First-principles data

Task: estimate the PBE result for Rb₂GeBr₆ [Fm3̄m].
Answer: magnetic moment 0.0 μB/atom

Task: estimate the PBE result for V₃Ga₂B₄ [P6̄m2].
Answer: magnetic moment 0.0 μB/atom

Q: What does r2SCAN give for NaAlB2O5 [Cc]?
A: The magnetic moment is 0.0 μB/atom.

Task: estimate the r2SCAN result for KGaSnSe₄ [P2].
Answer: magnetic moment 0.0 μB/atom

Task: estimate the r2SCAN result for PdAu2Bi3 [P63mc].
Answer: magnetic moment 0.0 μB/atom

Q: What does r2SCAN give for LiV₂F₇ [P1̄]?
A: The magnetic moment is 0.4 μB/atom.

Task: estimate the PBE result for DyReB3 [P21/m] (remark: 4f moments left out).
Answer: magnetic moment 0.0 μB/atom

Task: estimate the r2SCAN result for Ca₂Bi₂Se₂S₃ [R3̄m].
Answer: magnetic moment 0.0 μB/atom

Q: What does r2SCAN give for Li2NiPb [F-43m]?
A: The magnetic moment is 0.0 μB/atom.

Q: What does HSE06 give for LaBN2 [I4/mcm]?
A: The magnetic moment is 0.0 μB/atom.

Q: What does r2SCAN give for Li₁₁Be₂N₅ [R3m]?
A: The magnetic moment is 0.0 μB/atom.

Task: estimate the r2SCAN result for Li₂CoSi₃ [P4₃32].
Answer: magnetic moment 0.0 μB/atom